Al6Re [Cmcm] (0.2 at.% excess Re) was studied in PBEsol + transition-state theory with r2SCAN vibrations (remark: the same calculation in r2SCAN missed its lab check on diffusion in compounds; a lower path may exist), where its Arrhenius activation energy of the b-axis mass-transport diffusion coefficient of complete formula units (not a tracer coefficient) at 300 °C equals 2.47 eV, its log10 Db of whole formula units (Db in cm²/s, net transport along b, not tracer) at 100 °C equals -34.9, its log10 Db of whole formula units (Db in cm²/s, net transport along b, not tracer) at 300 °C equals -23.3 and its log10 Db of whole formula units (Db in cm²/s, net transport along b, not tracer) at 400 °C equals -20.0.